Calculations on the reaction OctPO3H2* → OctPO3H2 at a full inhibitor layer of octylphosphonic acid (bound by OctPO3H2 + OH* → PC8H17O3* + H* + H2O; 5.0 per nm²) on a-HfO₂ slab with 6.7 surface OH per nm² (1.19 nm² of surface per supercell) with transition-state theory on optB88-vdW//r2SCAN+rVV10 (remark: r2SCAN+rVV10 missed its lab check on layers' densities and losses; from a constrained structure, not a true saddle; one patch of a glass that a learned potential made; with estimated vibrations) yield an Ea(forward, 250 °C) in the Arrhenius rate law of 0.33 eV and a log10 k_fwd (k_fwd in s⁻¹) at 250 °C of 10.3. Calculations on the reaction Ru(EtCp)2 → C14H17Ru* + H* (by C-H scission; Ru(EtCp)2 = bis(ethylcyclopentadienyl)ruthenium) at a full inhibitor layer of (3-aminopropyl)triethoxysilane (bound by APTES → SiC9H22NO3* + ½ H2; 1.3 per nm²), less one molecule per cell, on bare (0001) face of ruthenium (in-plane cell area 1.57 nm², pressure of the gas 10 Pa) with transition-state theory on rev-vdW-DF2//r2SCAN+rVV10 (remark: not checked against measurements; a higher saddle may lie on the way; assumes that the H is carried off; with estimated vibrations) yield a base-10 logarithm of the per-site net rate in s⁻¹ at 150 °C, assuming no competing reactions of 4.2, a base-10 logarithm of the per-site net rate in s⁻¹ at 250 °C, assuming no competing reactions of 4.1 and a base-10 logarithm of the per-site net rate in s⁻¹ at 350 °C, assuming no competing reactions of 4.1. With optB88-vdW//r2SCAN+rVV10, we obtain for the reaction Ru(EtCp)* + H2 → RuH* + EtCpH on product state of O-H* + Ru(EtCp)(NC4H4) → O-Ru(EtCp)* + pyrrole on a-SiO₂ at 4.1 OH nm⁻² (1.45 nm² of surface per supercell) (remark: not checked against measurements; from a constrained structure, not a true saddle; one patch of a glass that a learned potential made; the precursor's own reaction is doubtful; the reference surface relaxed to a lower form; the slab has a lower form) an apparent activation energy relative to the separated reactants of 0.76 eV. Calculations on the reaction GaCl3 → GaCl2* + Cl* at a full inhibitor layer of aniline (bound by aniline → C6H6N* + ½ H2; 4.5 per nm²) on clean TiN(100) (in-plane cell area 1.78 nm², pressure of the gas 10 Pa) with transition-state theory on r2SCAN+rVV10 (remark: not checked against measurements; from a constrained structure, not a true saddle; its electronic state is in doubt; other bonds change too; the product can fall back, so it assumes a further step that takes 1 s; the top may be a constrained point on the way into the layer; with estimated vibrations) yield a base-10 logarithm of the per-site net rate in s⁻¹ at 150 °C, assuming no competing reactions of -9.0, a base-10 logarithm of the per-site net rate in s⁻¹ at 250 °C, assuming no competing reactions of -9.6 and a base-10 logarithm of the per-site net rate in s⁻¹ at 350 °C, assuming no competing reactions of -10.1. Calculations on the reaction C4H7O2* + H2O → nPrCOOH + OH* at a full inhibitor layer of butanoic acid (bound by nPrCOOH → C4H7O2* + ½ H2; 6.1 per nm²) on bare (111) face of copper (1.48 nm² of surface per supercell) with rev-vdW-DF2//r2SCAN+rVV10 (remark: r2SCAN+rVV10 missed its lab check on layers' densities and losses) yield an energy of the adsorbed products relative to the separated reactants of -0.04 eV, an overall reaction energy, separated reactants to separated products of 0.73 eV, a reaction energy including product desorption, relative to the separated reactants, with the surface annealed of 0.22 eV and an energy cost of desorbing the volatile by-product of 0.77 eV. With r2SCAN+rVV10, we obtain for the reaction C8H20NSi* → CH2* + C7H18NSi* at a full inhibitor layer of butyl(dimethylamino)dimethylsilane (bound by SiMe2(nBu)(NMe2) → SiC8H20N* + ½ H2; 2.0 per nm²) on bare (110) face of tungsten (1.48 nm² of surface per supercell) a dTS(Si–C) of the bond cleaved in the reaction of 2.11 Å, a lower bound on the imaginary frequency of the transition state of 127 cm-1 and a ΔE_ZPE‡ of -0.03 eV.